[r2SCAN + T-matrix and Boltzmann transport] 4H-SiC, Ag(Si), 4H polytype, hexagonal (h) Si site, charge -1, 2 unpaired electrons, no free-carrier scattering, 1e20 defects/cm³, averaged over directions (remark: this method missed its lab check on dopants that give free carriers; the defect's scattering is probably a little low; leaves out scattering by the defect's spin or reorientation; may not be converged in the phonon mesh; rough, as its electronic state depends on the k-points; the force constants are rough; sensitive to a small gap between the defect's levels): lattice contribution to thermal conductivity at 300 K including boundary scattering with L_b = 20 nm = 21.8 W/m-K, lattice contribution to thermal conductivity at 300 K including boundary scattering with L_b = 100 nm = 39.6 W/m-K, lattice contribution to thermal conductivity at 300 K including boundary scattering with L_b = 1000 nm = 56.2 W/m-K